First-principles data

Calculations on the Al2O3/crystalline PdV interface, with 4.5 O/nm² at the interface with DFT-r2SCAN (remark: a learned potential made the glass; this method failed its lab check) yield an effective work function of 5.130 eV.